Compound  Symmetry  Case  Theory  Remark  Result
(110) K₂SnBr₄ surface  C2/m  film 8.1 angstroms in thickness  r2SCAN+D3(BJ)-ATM  -  CBM depth below vacuum 2.72 eV
BaMgPdAl  R3m  -  DFT (PBEsol)  -  formation enthalpy -0.40 eV/atom
ZrAuIn  -  (10-10) thin film, ca. 12 Å thick, in the ordered crystal's own setting, outermost Au sites occupied by Ag  rMS-RPBEl  -  work function 3.70 eV
LiMgPtSb  F-43m  -  LAK  -  density of states within about 0.4 eV of the Fermi energy 0.106 states/eV per atom
InGa₇AsP₇  Pm  middle pair  PBEsol+D3  -  calculated widest DOS gap near the Fermi level EF 1.181 eV; calculated gap between the highest occupied and lowest unoccupied levels 1.181 eV
BaSr2Ti3O9  P-3m1  neutral O vacancy (site 2 of 2), 30-atom cell, from the pure elements  r2SCAN meta-GGA  -  formation enthalpy 5.84 eV
SrEuMg2Bi4  Cmcm  -  HSE06 hybrid DFT  -  cell volume per atom 31.6 Å3/atom
SnGe₃Si₂N₈  C2/m  neutral Si_Ge defect (6-fold site), relative to the pure elements, supercell of 28 atoms  DFT (PBEsol)  -  formation enthalpy -2.37 eV
(010) Cs₂K₂OsO₄ surface  C2/m  film 12.8 angstroms in thickness  HSE06 hybrid DFT  -  surface energy γ 0.42 J m⁻²
MnPd5  C2/m  -  PBEsol+SOC  not the ground state  calculated energy band gap 0.00 eV
(10-11) Mn₃Sn₂ surface  R-3m  film 4.5 angstroms in thickness  DFT (PBEsol)  not the ground state; doubtful: the cells may be in different spin or electronic states, so their differences needn't come from the stated change  smallest interatomic separation 2.351 Å
PtNiF2  R-3m  (11-20) surface, 8.4 Å film  optB86b-vdW  doubtful: a missing or small moment may come from starting with too little spin, or none  magnetic moment 0.49 Bohr magnetons per atom
(001) orthorhombic NiGe surface  Pnma  film 5.7 angstroms in thickness  DFT (PBEsol)  -  density of states within about 0.2 eV of the Fermi energy 0.562 states/eV per atom
AuCu₂InSn₄  P-3m1  -  HSE03  -  calculated energy band gap 0.00 eV
Al₃Ga₂N₃As₂  C2  -  DFT-LDA  doubtful: it includes the strain energy of another functional's geometry  E_mix (ref. Ga₅N₃As₂ and Al₅N₃As₂, both C2) 36.19 meV atom⁻¹
Li2MgCdBi2  P-4m2  Ag substituting for Mg, 1 in 4  DFT (PBEsol)  doubtful  net spin magnetic moment per cell 0.001 μ_B; highest spin moment of any atom 0.000 μ_B
(11-20) Ru₂RhCoAl₄ surface  R3m  film 4.2 angstroms in thickness  DFT (PBEsol)  -  mean distance to the closest neighbouring atom 2.481 Å; geometric slab thickness excluding atomic radii 2.805 Å; smallest interatomic separation 2.395 Å
GaAl2BN4  I-4  -  r2SCAN+D3(BJ)-ATM  -  cell volume per atom 9.3 Å3/atom
(110) MgYPdAg surface  F-43m  film 7.2 angstroms in thickness  r2SCAN+D3(BJ)  doubtful  density of states within about 0.2 eV of the Fermi energy 0.626 states/eV per atom
Hf₂SnS₄Se₂  Cm  -  r2SCAN+D3(BJ)  -  lattice parameter along the a axis 13.76 Å; lattice constant b 3.672 Å; lattice parameter c 8.793 Å
Sr2PdAg3Zn4  P-4m2  Hg substituting for Zn (site 1 of 3), 25% Hg  r2SCAN meta-GGA  -  lattice parameter along the a axis 4.587 Å; lattice parameter c 10.50 Å; relative change in mean atomic volume 4.229 %
ordered GaTe₀.₂₅S₀.₇₅  Cm  nanosheet, 1-layer  HSE06+D3  -  calculated energy band gap 2.31 eV
(110) MgSc₃Zn surface  Cmcm  film 9.1 angstroms in thickness  HSE06 hybrid DFT  -  density of states within about 0.2 eV of the Fermi energy 0.624 states/eV per atom
Co₂Pt₂NiAl  P4mm  -  DFT-LDA  -  density of states within about 0.2 eV of the Fermi energy 1.026 states/eV per atom; spin polarisation near the Fermi level -45.56 %; highest spin moment of any atom 1.804 μ_B